Relaxed structures from a DFT study of interstitial Ca at the 90° Shockley partial in Si (Fd-3m)

They can include metastable forms and reference structures, such as a clean host or a free molecule. Learned potentials proposed many of the starting structures, and made any amorphous part.

The defect in the dipole's cell (CaSi576, charge +1, net moment 1 μB), relaxed in r2SCAN:
577
Lattice="18.8433 -18.9121 -0.0004 21.0148 18.9121 -0.0003 0 0 15.3992" pbc="T T T"
Si 16.459 -12.999 0.029
Si 23.095 -12.977 0.039
Si 18.674 -12.206 0.029
Si 25.268 -12.132 0.04
Si 11.932 -9.843 0.017
Si 25.248 -9.792 -0.001
Si 7.477 -6.648 0.039
Si 9.708 -5.787 0.036
Si 30.68 3.539 0.02
Si 30.692 5.913 0.008
Si 32.958 6.669 0.021
Si 26.249 9.068 -0.001
Si 28.488 9.868 0.022
Si 15.19 12.165 0.041
Si 21.768 12.205 0.023
Si 17.386 12.939 0.006
Si 23.98 13 0.034
Si 17.327 15.271 0.024
Si 21.02 -16.147 0.079
Si 16.57 -15.358 0.066
Si 9.7 -3.37 0.058
Si 31.965 -2.845 0.12
Si 5.082 -2.743 0.09
Si 38.122 -0.405 0.083
Si 35.923 0.384 0.059
Si 35.382 2.713 0.074
Si 8.646 2.905 0.124
Si 4.351 3.58 0.089
Si 23.89 15.359 0.067
Si 19.481 16.139 0.052
Si 4.755 -0.388 0.239
Si 2.502 0.407 0.158
Si 9.094 0.626 0.521
Si 32.645 -0.64 0.673
Si 11.357 0.634 1.423
Si 15.729 -0.397 1.7
Si 19.878 -3.554 1.848
Si 13.146 -3.475 1.822
Si 15.444 -2.743 1.826
Si 34.744 -0.612 1.806
Si 22.333 -0.392 1.81
Si 28.87 -0.437 1.79
Si 17.986 0.394 1.775
Si 24.568 0.419 1.804
Si 18.268 2.742 1.831
Si 11.772 2.916 1.786
Si 20.502 3.548 1.85
Si 13.985 3.601 1.811
Si 15.277 -12.263 1.942
Si 15.271 -9.877 1.917
Si 21.954 -9.837 1.92
Si 28.524 -9.787 1.879
Si 17.507 -9.081 1.912
Si 10.813 -9.026 1.946
Si 24.152 -9.022 1.918
Si 30.744 -6.771 1.882
Si 17.544 -6.712 1.878
Si 24.177 -6.675 1.888
Si 10.828 -6.621 1.95
Si 13.084 -5.856 1.874
Si 19.777 -5.916 1.879
Si 26.387 -5.89 1.878
Si 26.464 -3.544 1.865
Si 28.684 -2.796 1.889
Si 22.11 -2.746 1.853
Si 24.917 2.761 1.861
Si 27.209 3.517 1.897
Si 34.049 5.809 1.948
Si 14.049 5.94 1.853
Si 20.622 5.905 1.879
Si 27.309 5.892 1.901
Si 16.257 6.701 1.876
Si 22.852 6.703 1.891
Si 9.687 6.809 1.866
Si 16.286 9.043 1.914
Si 22.897 9.064 1.919
Si 11.904 9.822 1.876
Si 18.486 9.837 1.918
Si 25.127 9.853 1.929
Si 17.709 -16.153 1.992
Si 19.903 -15.349 1.996
Si 19.792 -12.994 1.957
Si 21.99 -12.192 1.958
Si 32.934 -6.011 1.988
Si 6.324 -5.882 1.97
Si 6.256 -3.51 2.004
Si 35.101 -2.913 1.968
Si 8.475 -2.646 2.019
Si 31.717 2.662 2.009
Si 5.444 2.773 2.023
Si 34.073 3.393 1.961
Si 7.57 3.67 2.036
Si 7.51 6.001 1.969
Si 29.57 6.653 1.966
Si 29.601 9.053 1.952
Si 18.464 12.186 1.951
Si 25.113 12.222 1.956
Si 20.658 12.99 1.955
Si 20.565 15.343 1.986
Si 22.756 16.149 2
Si 32.919 -3.687 2.067
Si 1.443 -0.403 2.083
Si 39.054 0.401 2.059
Si 5.819 0.426 2.188
Si 31.159 0.318 2.284
Si 8.095 -0.308 2.379
Si 12.37 -0.302 3.419
Si 14.659 0.407 3.6
Si 12.027 -2.646 3.738
Si 19.045 -0.404 3.715
Si 25.583 -0.395 3.733
Si 21.287 0.408 3.742
Si 27.8 0.38 3.684
Si 14.987 2.751 3.729
Si 10.772 3.766 3.736
Si 18.627 -9.859 3.84
Si 25.227 -9.818 3.847
Si 14.162 -9.061 3.837
Si 20.844 -9.06 3.838
Si 27.424 -9.042 3.807
Si 14.193 -6.677 3.802
Si 20.873 -6.702 3.807
Si 27.426 -6.722 3.802
Si 29.645 -6.047 3.799
Si 16.446 -5.911 3.798
Si 23.088 -5.896 3.808
Si 29.657 -3.741 3.8
Si 16.541 -3.546 3.759
Si 23.178 -3.542 3.78
Si 18.799 -2.758 3.769
Si 25.396 -2.749 3.779
Si 28.3 2.701 3.835
Si 21.578 2.757 3.777
Si 17.209 3.538 3.759
Si 23.834 3.557 3.794
Si 17.318 5.894 3.797
Si 23.954 5.918 3.816
Si 10.778 6.072 3.78
Si 12.995 6.75 3.781
Si 19.534 6.692 3.809
Si 26.205 6.694 3.834
Si 19.576 9.047 3.84
Si 13.001 9.071 3.805
Si 15.204 9.823 3.849
Si 21.789 9.847 3.848
Si 21.017 -16.153 3.927
Si 16.517 -15.384 3.889
Si 16.434 -13.02 3.869
Si 23.087 -12.988 3.888
Si 18.654 -12.221 3.87
Si 25.258 -12.151 3.888
Si 11.925 -9.864 3.864
Si 7.479 -6.649 3.891
Si 9.71 -5.788 3.887
Si 9.703 -3.371 3.908
Si 5.082 -2.746 3.94
Si 37.857 -0.42 3.912
Si 35.518 0.335 3.879
Si 35.302 2.707 3.883
Si 4.347 3.572 3.937
Si 30.683 5.827 3.909
Si 32.932 6.642 3.876
Si 26.249 9.07 3.854
Si 28.489 9.867 3.88
Si 15.184 12.151 3.904
Si 21.767 12.205 3.878
Si 17.362 12.964 3.887
Si 23.98 12.998 3.886
Si 17.292 15.307 3.94
Si 23.889 15.356 3.919
Si 19.446 16.151 3.911
Si 31.786 -2.874 3.983
Si 2.509 0.405 4.006
Si 8.648 2.904 3.973
Si 30.632 3.427 3.955
Si 4.76 -0.39 4.089
Si 9.098 0.626 4.369
Si 31.164 -0.639 4.456
Si 11.36 0.634 5.272
Si 28.949 -0.641 5.419
Si 15.726 -0.397 5.554
Si 17.981 0.393 5.632
Si 11.771 2.917 5.636
Si 28.521 -9.788 5.73
Si 30.738 -6.778 5.736
Si 17.554 -6.699 5.727
Si 24.151 -6.704 5.738
Si 13.085 -5.859 5.723
Si 19.786 -5.907 5.729
Si 26.355 -5.939 5.725
Si 26.4 -3.608 5.707
Si 13.147 -3.477 5.672
Si 19.887 -3.549 5.699
Si 28.608 -2.93 5.7
Si 15.443 -2.744 5.677
Si 22.12 -2.741 5.705
Si 22.345 -0.389 5.673
Si 24.58 0.42 5.671
Si 18.268 2.741 5.684
Si 24.924 2.763 5.723
Si 20.502 3.547 5.705
Si 13.983 3.602 5.66
Si 14.047 5.941 5.702
Si 20.623 5.904 5.731
Si 16.255 6.7 5.728
Si 22.853 6.703 5.745
Si 9.687 6.808 5.717
Si 11.904 9.818 5.731
Si 17.677 -16.157 5.819
Si 19.879 -15.359 5.832
Si 13.086 -13.03 5.801
Si 19.778 -13.003 5.8
Si 15.312 -12.221 5.791
Si 21.977 -12.205 5.803
Si 21.94 -9.852 5.769
Si 15.291 -9.849 5.765
Si 17.522 -9.063 5.76
Si 10.814 -9.032 5.795
Si 24.135 -9.045 5.767
Si 10.83 -6.626 5.798
Si 32.918 -5.978 5.821
Si 6.326 -5.883 5.821
Si 34.997 -2.776 5.842
Si 38.971 0.392 5.837
Si 27.212 3.525 5.756
Si 34.166 3.509 5.819
Si 27.312 5.894 5.764
Si 7.51 6.001 5.818
Si 29.573 6.65 5.825
Si 16.284 9.041 5.768
Si 29.603 9.048 5.809
Si 22.899 9.063 5.77
Si 18.484 9.837 5.769
Si 25.128 9.854 5.783
Si 18.459 12.186 5.804
Si 25.116 12.222 5.806
Si 20.649 12.999 5.801
Si 20.556 15.357 5.834
Si 22.749 16.153 5.843
Si 32.862 -3.645 5.895
Si 6.26 -3.511 5.851
Si 8.478 -2.646 5.867
Si 1.391 -0.404 5.886
Si 34.582 -0.434 5.92
Si 31.935 2.673 5.865
Si 5.447 2.773 5.87
Si 7.572 3.67 5.885
Si 5.83 0.428 6.032
Si 8.103 -0.308 6.227
Si 32.312 0.341 6.219
Si 12.368 -0.302 7.27
Si 28.016 0.315 7.406
Si 25.722 -0.396 7.53
Si 14.655 0.408 7.452
Si 16.45 -5.907 7.647
Si 29.653 -3.736 7.641
Si 16.544 -3.544 7.609
Si 23.191 -3.533 7.633
Si 18.803 -2.756 7.62
Si 25.412 -2.742 7.625
Si 12.027 -2.646 7.588
Si 19.048 -0.404 7.569
Si 21.292 0.408 7.596
Si 28.379 2.663 7.634
Si 14.983 2.753 7.58
Si 21.583 2.757 7.631
Si 17.205 3.536 7.609
Si 23.839 3.558 7.65
Si 10.772 3.767 7.587
Si 17.317 5.891 7.647
Si 10.778 6.073 7.631
Si 12.996 6.749 7.633
Si 16.558 -15.354 7.745
Si 16.458 -12.994 7.72
Si 23.084 -12.989 7.734
Si 18.673 -12.205 7.721
Si 25.256 -12.153 7.736
Si 11.931 -9.855 7.717
Si 18.638 -9.845 7.69
Si 25.226 -9.82 7.696
Si 14.169 -9.054 7.687
Si 20.852 -9.051 7.69
Si 27.423 -9.042 7.659
Si 14.197 -6.672 7.652
Si 20.881 -6.693 7.659
Si 27.427 -6.722 7.653
Si 7.48 -6.649 7.743
Si 29.646 -6.041 7.655
Si 23.095 -5.889 7.659
Si 9.711 -5.789 7.736
Si 35.361 2.753 7.748
Si 30.713 5.799 7.744
Si 23.956 5.918 7.67
Si 19.532 6.69 7.657
Si 26.207 6.696 7.688
Si 32.948 6.657 7.726
Si 19.577 9.045 7.686
Si 13.002 9.07 7.658
Si 26.251 9.071 7.707
Si 15.199 9.84 7.693
Si 21.788 9.85 7.694
Si 28.492 9.867 7.732
Si 15.173 12.176 7.74
Si 21.768 12.209 7.718
Si 17.352 12.992 7.722
Si 23.979 13.003 7.73
Si 21.01 -16.151 7.762
Si 9.703 -3.373 7.757
Si 31.785 -2.867 7.835
Si 5.085 -2.742 7.782
Si 37.964 -0.399 7.795
Si 2.491 0.404 7.813
Si 35.709 0.399 7.796
Si 8.647 2.905 7.823
Si 30.718 3.383 7.771
Si 4.342 3.571 7.779
Si 17.261 15.344 7.757
Si 23.893 15.362 7.759
Si 19.436 16.156 7.759
Si 4.749 -0.387 7.914
Si 9.1 0.628 8.218
Si 31.347 -0.587 8.256
Si 11.359 0.636 9.124
Si 29.086 -0.595 9.244
Si 15.725 -0.397 9.404
Si 13.146 -3.475 9.522
Si 19.894 -3.544 9.549
Si 28.656 -2.879 9.545
Si 15.443 -2.744 9.526
Si 22.393 -0.388 9.502
Si 17.98 0.393 9.482
Si 24.654 0.405 9.472
Si 18.265 2.741 9.533
Si 11.771 2.918 9.487
Si 13.982 3.606 9.513
Si 15.328 -12.208 9.642
Si 15.299 -9.839 9.616
Si 21.952 -9.839 9.619
Si 28.522 -9.786 9.581
Si 17.53 -9.055 9.611
Si 10.817 -9.027 9.645
Si 24.147 -9.03 9.618
Si 30.744 -6.773 9.588
Si 17.559 -6.693 9.578
Si 24.169 -6.687 9.588
Si 10.83 -6.622 9.649
Si 13.086 -5.856 9.573
Si 19.792 -5.902 9.58
Si 26.375 -5.914 9.575
Si 26.44 -3.576 9.552
Si 22.129 -2.738 9.553
Si 24.96 2.751 9.558
Si 20.497 3.547 9.551
Si 27.264 3.492 9.565
Si 14.046 5.946 9.557
Si 20.621 5.903 9.578
Si 27.332 5.871 9.598
Si 16.254 6.703 9.573
Si 22.849 6.706 9.591
Si 9.686 6.809 9.568
Si 16.284 9.045 9.608
Si 22.898 9.067 9.616
Si 11.906 9.822 9.584
Si 18.484 9.841 9.609
Si 25.125 9.86 9.628
Si 18.463 12.192 9.631
Si 20.657 12.996 9.645
Si 17.718 -16.14 9.67
Si 19.909 -15.343 9.684
Si 13.102 -13.016 9.651
Si 19.796 -12.989 9.651
Si 21.991 -12.193 9.654
Si 32.925 -5.968 9.673
Si 6.324 -5.874 9.666
Si 32.871 -3.634 9.744
Si 6.258 -3.504 9.698
Si 35.013 -2.767 9.689
Si 8.477 -2.645 9.714
Si 1.463 -0.397 9.739
Si 39.089 0.418 9.686
Si 31.983 2.65 9.713
Si 5.439 2.774 9.717
Si 34.195 3.526 9.671
Si 7.566 3.669 9.734
Si 7.508 6.001 9.668
Si 29.593 6.632 9.656
Si 29.611 9.039 9.653
Si 25.114 12.228 9.652
Si 20.57 15.351 9.666
Si 22.761 16.153 9.686
Si 34.685 -0.414 9.756
Si 5.817 0.427 9.869
Si 8.094 -0.306 10.069
Si 32.432 0.329 10.094
Si 12.365 -0.302 11.12
Si 28.03 0.333 11.203
Si 14.653 0.407 11.301
Si 12.025 -2.646 11.438
Si 19.063 -0.403 11.409
Si 25.74 -0.392 11.374
Si 21.314 0.406 11.424
Si 14.984 2.751 11.428
Si 10.769 3.769 11.437
Si 18.647 -9.836 11.541
Si 25.232 -9.812 11.548
Si 14.174 -9.049 11.537
Si 20.861 -9.044 11.54
Si 27.429 -9.032 11.51
Si 14.199 -6.668 11.503
Si 20.889 -6.687 11.509
Si 27.436 -6.71 11.504
Si 29.657 -6.026 11.507
Si 16.452 -5.904 11.497
Si 23.104 -5.883 11.51
Si 29.674 -3.718 11.489
Si 16.546 -3.541 11.458
Si 23.204 -3.527 11.481
Si 18.805 -2.754 11.467
Si 25.428 -2.735 11.471
Si 28.397 2.669 11.485
Si 21.585 2.757 11.469
Si 17.205 3.54 11.458
Si 23.841 3.552 11.472
Si 17.316 5.895 11.495
Si 23.956 5.915 11.509
Si 10.777 6.076 11.483
Si 19.532 6.69 11.503
Si 26.207 6.692 11.513
Si 12.993 6.758 11.488
Si 19.578 9.044 11.528
Si 13 9.083 11.515
Si 26.25 9.07 11.546
Si 15.206 9.832 11.538
Si 21.789 9.849 11.543
Si 21.018 -16.146 11.622
Si 16.596 -15.337 11.596
Si 16.475 -12.98 11.57
Si 23.089 -12.984 11.587
Si 18.687 -12.194 11.573
Si 25.261 -12.147 11.588
Si 11.935 -9.848 11.567
Si 7.476 -6.642 11.585
Si 9.709 -5.785 11.585
Si 9.7 -3.369 11.607
Si 5.086 -2.742 11.634
Si 38.079 -0.396 11.616
Si 35.87 0.426 11.566
Si 35.41 2.765 11.583
Si 30.746 3.378 11.6
Si 4.348 3.576 11.635
Si 30.727 5.801 11.588
Si 32.961 6.664 11.574
Si 28.487 9.876 11.565
Si 15.193 12.162 11.575
Si 21.771 12.206 11.566
Si 17.374 12.973 11.56
Si 23.982 13.002 11.58
Si 17.308 15.32 11.573
Si 23.895 15.36 11.609
Si 19.474 16.15 11.595
Si 31.808 -2.854 11.695
Si 2.527 0.412 11.677
Si 8.643 2.907 11.673
Si 4.77 -0.385 11.773
Si 31.385 -0.564 12.104
Si 9.087 0.627 12.068
Si 11.351 0.633 12.972
Si 28.965 -0.628 13.08
Si 15.729 -0.397 13.249
Si 22.384 -0.386 13.348
Si 17.986 0.394 13.322
Si 24.64 0.411 13.305
Si 11.768 2.915 13.335
Si 28.528 -9.774 13.433
Si 17.561 -6.689 13.428
Si 24.167 -6.69 13.441
Si 30.752 -6.738 13.45
Si 13.085 -5.856 13.423
Si 19.793 -5.9 13.428
Si 26.374 -5.918 13.43
Si 26.431 -3.585 13.407
Si 13.146 -3.474 13.372
Si 19.895 -3.542 13.397
Si 28.648 -2.899 13.401
Si 15.443 -2.743 13.375
Si 22.131 -2.736 13.399
Si 18.269 2.742 13.379
Si 24.928 2.757 13.397
Si 20.503 3.548 13.396
Si 27.214 3.512 13.371
Si 13.981 3.601 13.36
Si 14.048 5.94 13.402
Si 20.622 5.906 13.426
Si 27.312 5.887 13.435
Si 16.254 6.703 13.424
Si 22.852 6.702 13.436
Si 9.689 6.818 13.42
Si 11.907 9.848 13.442
Si 17.713 -16.144 13.536
Si 19.906 -15.344 13.545
Si 13.124 -12.992 13.5
Si 19.794 -12.99 13.507
Si 15.346 -12.195 13.494
Si 21.991 -12.192 13.508
Si 15.305 -9.828 13.467
Si 21.951 -9.84 13.472
Si 10.814 -9.024 13.491
Si 17.535 -9.05 13.462
Si 24.148 -9.031 13.469
Si 10.829 -6.619 13.499
Si 32.955 -5.992 13.51
Si 6.323 -5.879 13.518
Si 35.086 -2.824 13.508
Si 34.988 -0.457 13.509
Si 39.12 0.419 13.547
Si 32.081 2.738 13.534
Si 34.286 3.555 13.527
Si 7.512 6.007 13.52
Si 29.566 6.667 13.467
Si 16.285 9.046 13.46
Si 22.898 9.064 13.465
Si 29.6 9.063 13.488
Si 18.49 9.828 13.456
Si 25.127 9.854 13.476
Si 18.474 12.172 13.475
Si 25.113 12.224 13.503
Si 20.663 12.99 13.495
Si 20.579 15.345 13.519
Si 22.767 16.152 13.539
Si 32.937 -3.667 13.559
Si 6.255 -3.508 13.552
Si 8.474 -2.644 13.567
Si 1.485 -0.395 13.596
Si 5.444 2.777 13.573
Si 7.57 3.674 13.587
Si 5.816 0.429 13.736
Si 32.837 0.35 13.758
Si 8.092 -0.306 13.928
Ca 30.468 0.766 14.95
Si 12.366 -0.302 14.967
Si 14.657 0.407 15.148
Si 27.815 0.311 15.162
Si 16.449 -5.906 15.347
Si 16.544 -3.543 15.307
Si 23.18 -3.543 15.334
Si 18.802 -2.755 15.315
Si 25.404 -2.77 15.331
Si 12.025 -2.645 15.287
Si 19.054 -0.403 15.255
Si 25.589 -0.422 15.269
Si 21.301 0.408 15.271
Si 28.259 2.726 15.326
Si 14.986 2.751 15.277
Si 21.582 2.758 15.321
Si 17.208 3.538 15.306
Si 23.837 3.555 15.329
Si 10.771 3.766 15.286
Si 17.318 5.894 15.345
Si 10.779 6.072 15.33
Si 12.997 6.749 15.332
Si 18.637 -9.847 15.394
Si 14.171 -9.051 15.388
Si 20.852 -9.053 15.392
Si 27.449 -8.998 15.361
Si 14.197 -6.67 15.353
Si 20.877 -6.696 15.36
Si 27.474 -6.663 15.357
Si 23.091 -5.894 15.36
Si 29.696 -5.919 15.369
Si 29.742 -3.568 15.369
Si 23.954 5.916 15.36
Si 19.534 6.692 15.356
Si 26.205 6.69 15.37
Si 19.577 9.048 15.385
Si 13.005 9.07 15.355
Si 15.206 9.832 15.393
Si 21.789 9.847 15.395
